Simulation summary

Q: What does optB88-vdW//rev-vdW-DF2 give for the reaction chain-C6* → CCCCC* + C* on Si-terminated C54-TiSi2(111) (chain-C6: a chain of bare carbon atoms) (remark: the same calculation in rev-vdW-DF2 missed its lab check; the surface itself rearranges)?
A: The activation energy (Ea) relative to the adsorbed reactant state is 1.21 eV.

Q: What does LC-ωPBE-D3(BJ)/SMD//B3LYP-D4 give for OH⁻ attack on a SiF3-OSi(OH)F2 cluster representing SiO2 with Si–O bond rupture in aqueous medium (3 further explicit waters, etchant at 1 mol/L, associative path) (remark: this method missed its lab check)?
A: The Gibbs free energy of association of the separated reactants into the reactant complex at 25 °C is -43.1 kJ mol⁻¹, the Gibbs free energy of the first intermediate (adduct) relative to the separated reactants at 25 °C is -56.6 kJ mol⁻¹, the TS2 free energy vs. free reactants (3 H transfers, 25 °C) is -54.9 kJ mol⁻¹, the ΔG of the second intermediate vs. separated reactants (adduct, 25 °C) is -99.6 kJ mol⁻¹, the TS3 free energy referenced to the free reactants (Si-O bond making, 25 °C) is -66.5 kJ mol⁻¹ and the Gibbs free energy of the third intermediate (adduct) relative to the separated reactants at 25 °C is -74.3 kJ mol⁻¹.

Q: What does r2SCAN-D4//ωB97X-D3(BJ) give for WCl2Br2⁻ formation by electron attachment to gas-phase WCl3Br2 with loss of a neutral chlorine atom (remark: not checked against measurements)?
A: The reaction threshold energy from thermochemistry at 0 K is 0.83 eV.

Q: What does rev-vdW-DF2 give for an adlayer of iPr-amd on Al/Co-terminated CoAl(110) (1.6 nm² cell, iPr-amd: N,N'-diisopropylacetamidinate) (remark: not checked against measurements)?
A: The average formation energy per adsorbate at a coverage of 1.3 nm⁻², relative to gas-phase CH4, NH3 and H2 is 5.15 eV and the average formation energy per adsorbate at a coverage of 1.9 nm⁻², relative to gas-phase CH4, NH3 and H2 is 5.38 eV.

Q: What does DFT-PBEsol give for Sr-doped polar orthorhombic Hf0.75Zr0.25O2 (Pca2₁) with Sr on 6.25% of cation sites and charge-compensating vacancies on 3.12% of O sites (stress-free, one quasi-random Hf23Zr7Sr2O62 cell, single domain, axis 1 the long one and 3 along the polarization as counted from fluorite) (remark: not checked against measurements)?
A: The elastic stiffness C44 is 83 GPa, the elastic stiffness C55 is 75 GPa and the elastic stiffness C66 is 103 GPa.

Task: estimate the DFT-r2SCAN result for an In atom (bonded to 5 O and 1 H; to 5 O without the defect; 2.27 Å from the defect) at interstitial H (charge -1; as H on metal; nearest metals In at 1.8 Å, Zn at 1.9 Å, In at 2.3 Å, Ga at 2.5 Å and Zn at 3.4 Å) in amorphous phase of In-Ga-Zn-O with 5:1:3 cation stoichiometry (remark: not checked against measurements; a learned potential made the glass; usually not the lowest form at this charge; without the cell's charged background, about 0.2 eV higher per unit of positive charge; with the core hole its sign may differ).
Answer: initial-state ΔBE(In 1s) vs. the In mean in the defect-free film 0.16 eV and initial-state In 1s core-level shift (CLS) from the same atom's binding energy in the pristine structure -0.02 eV

Q: What does DFT-r2SCAN give for an O atom (bonded to 4 In; 3.40 Å from the defect) at interstitial H (charge +1; as a hydroxyl; nearest metals Ga at 2.4 Å, In at 2.7 Å, Ga at 3.0 Å, Ga at 3.0 Å and In at 3.1 Å) in non-crystalline In-Ga oxide of metal composition In:Ga = 1:1 (remark: such values missed their lab check; a learned potential made the glass)?
A: The C_Q(¹⁷O) is 2.39 MHz and the EFG tensor asymmetry is 0.66.

Q: What does rev-vdW-DF2 give for the reaction Co(iPr-amd)2* → Co(CH3CH(CH2)NC(CH3)NCH(CH3)CH3)(iPr-amd)* + H* on Co/Si-terminated CoSi(100) (iPr-amd: N,N'-diisopropylacetamidinate) (remark: this method missed its lab check; the barrier may be too low, as DFT didn't follow the whole path)?
A: The ETS relative to the gas-phase reactant is -3.83 eV.

Q: What does DD-PBE0 give for the F_O defect in a-In-Ga-O (In/Ga = 3/1) (at an O site originally bonded to Ga at 1.82 Å, In at 2.23 Å, In at 2.24 Å, Fermi level at the conduction band minimum, against ½F2 and ½O2) (remark: a learned potential made the glass; not checked against measurements; one site in one model)?
A: The charged-state formation energy (q = +1) is -0.77 eV and the charged-state formation energy (q = -1) is 1.56 eV.

Task: estimate the ωB97M-V//r2SCAN+rVV10 result for thiophene adsorbed on amorphous HfO2 surface with an OH density of 6.7 nm⁻² (1.19 nm² cell) (remark: not checked against measurements; one patch of a glass that a learned potential made).
Answer: molecular adsorption energy (negative if bound) -0.86 eV

Q: What does HSE06 on r2SCAN+rVV10 geometries give for a stack of MoS2, MoS2 and WS2 (bottom to top) in AbA BcB CbC stacking (sites lettered from the bottom, anions in capitals, strained to a common lattice) (remark: not checked against measurements)?
A: The calculated Eg is 1.5 eV.

Task: estimate the rev-vdW-DF2 result for an adlayer of Cp on Si-terminated IrSi(011) (axes b < a < c) (1.57 nm² cell) (remark: not checked against measurements).
Answer: mean reaction energy per adsorbate for forming the adlayer from CH4(g) and H2(g), at 0.6 nm⁻² 4.89 eV, mean reaction energy per adsorbate for forming the adlayer from CH4(g) and H2(g), at 1.3 nm⁻² 4.86 eV, mean reaction energy per adsorbate for forming the adlayer from CH4(g) and H2(g), at 1.9 nm⁻² 4.84 eV, mean reaction energy per adsorbate for forming the adlayer from CH4(g) and H2(g), at 2.5 nm⁻² 4.82 eV, mean reaction energy per adsorbate for forming the adlayer from CH4(g) and H2(g), at 3.2 nm⁻² 5.04 eV and mean reaction energy per adsorbate for forming the adlayer from CH4(g) and H2(g), at 3.8 nm⁻² 5.20 eV